[HSE06@PBE] sinoite (disilicon dinitride oxide), ε_[100] = +1.2%, uniaxial: computed band-gap energy = 6.5 eV
[PBE0@PBE] orthorhombic In3AlP2As2 (space group Pmm2, orthorhombic), Pm atomic arrangement: computed band-gap energy = 1.9 eV
[PBE+D3(BJ)] tetragonal stannic sulfide (SnS2) (space group P4_2/nmc, tetragonal): computed band-gap energy = 0.8 eV [observed: SnS2 (2H, P-3m1): band gap 2.2 eV (indirect)]
[PBE] monoclinic AgZn2InSe4 (space group Pm, monoclinic), biaxial ε_∥ = -3.6%, (001) plane: computed band-gap energy = 0.0 eV
[HSE06@PBE] In2GaAl3N6 (space group Cm): computed band-gap energy = 2.8 eV
[PBEsol] TaNbMoSi6 (space group P2), +2% uniaxial strain along [001], other dimensions held: computed band-gap energy = 0.0 eV
[PBEsol] rhombohedral ordered HgTe0.5S0.5 (space group R-3m, rhombohedral), using the In2TeS cell parameters: computed band-gap energy = 0.0 eV
[LDA] cubic nickel monoselenide (NiSe) (space group Fm-3m, cubic): computed band-gap energy = 0.0 eV
[HSE06@PBE] orthorhombic hafnium(IV) silicate (HfSiO4) (space group Cmmm, orthorhombic): computed band-gap energy = 3.8 eV [observed: HfSiO4 (amorphous): band gap 6.0 eV]
[LAK] orthorhombic Sc3Fe2AlO9 (space group Cmmm, orthorhombic): computed band-gap energy = 0.0 eV
[PBE] orthorhombic LiH2OCl (space group Cmcm, orthorhombic): computed band-gap energy = 5.4 eV
[r2SCAN] orthorhombic ordered NiGe0.5Si0.5 (space group Pmc2_1, orthorhombic), biaxial ε_∥ = +0.5%, (010) plane: computed band-gap energy = 0.0 eV
[HSE06] cubic caesium hexafluoroaluminate, ε_[111] = -1%, uniaxial: computed band-gap energy = 8.7 eV
[PBE0] cubic lutetium digermanate (Lu2Ge2O7) (space group Fd-3m, cubic), using the Lu2Zr2O7 cell parameters: computed band-gap energy = 4.0 eV
[PBEsol] hexagonal Be3In (space group P-6m2, hexagonal): computed band-gap energy = 0.0 eV
[HSE06] trigonal silicon(IV) selenide (SiSe2) (space group P-3m1, trigonal): computed band-gap energy = 1.0 eV [observed: SiSe2 (phase not stated): band gap 2.4 eV]
[PBEsol] VGe2As, ultrathin sheet, ε_biax = +1% in plane: computed band-gap energy = 0.0 eV
[HSE06@PBE] monoclinic ordered Rb0.5Li0.5F (space group C2/c, monoclinic), ε_[100] = +2%, uniaxial: computed band-gap energy = 8.6 eV
[HSE06] PbFCl-type SrFBr: computed band-gap energy = 6.3 eV
[HSE06@PBE] rhombohedral zinc silicon nitride (ZnSiN2) (space group R-3m, rhombohedral): computed band-gap energy = 3.6 eV
[GW (G₀W₀@PBE)] hexagonal sodium fluoride (NaF) (space group P6_3/mmc, hexagonal): computed band-gap energy = 10.1 eV [observed: NaF (phase not stated): band gap 11.5 eV (single crystal, direct)]
[HSE06] GaInSe3, ultrathin sheet: computed band-gap energy = 0.6 eV
[LDA (VWN)] Fe2PCl, sheet, +1% uniaxial strain along a shortest lattice vector, other dimensions held: computed band-gap energy = 0.0 eV
[LDA] orthorhombic CoPtNi6 (space group Pmm2, orthorhombic): computed band-gap energy = 0.0 eV
[PW91] tetragonal ordered Ta0.8Nb0.2C (space group I4/mmm, tetragonal), +3.6% shear deformation between [001] and [110]: computed band-gap energy = 0.0 eV
[PBEsol] triclinic Y6CoBr10 (space group P-1, triclinic), ε_[100] = -1%, uniaxial (remark: doubtful: the cells may differ in a second way, such as a distortion that only some of them made, so their differences needn't come from the stated change): computed band-gap energy = 0.0 eV
[HSE06] tetragonal InScAl2N4 (space group P-42m, tetragonal), using the InGaAl2N4 cell parameters: computed band-gap energy = 3.8 eV
[r2SCAN] monoclinic PbCd5S3Se3 (space group Cm, monoclinic), +1.5% shear deformation between [100] and [010]: computed band-gap energy = 1.2 eV
[PBE0@PBE] rhombohedral Li2TaNbO6 (space group R-3, rhombohedral), biaxial ε_∥ = +1%, (0001) plane: computed band-gap energy = 5.5 eV
[LDA] tetragonal CuZn2InSe4 (space group I-42m, tetragonal), under 1 GPa (remark: doubtful: the gap is so narrow that the bands may be crossed or inverted): computed band-gap energy = 0.1 eV
[PBEsol] stannite-type copper iron tin selenide, ε_[110] = -0.5%, uniaxial: computed band-gap energy = 0.0 eV [observed: Cu2FeSnSe4 (stannite, I-42m): optical gap 1.18 eV (approximate, film grown at 400 C, UV-visible spectrophotometry)]
[HSE06] MgCdAsCl (space group P3m1): computed band-gap energy = 0.4 eV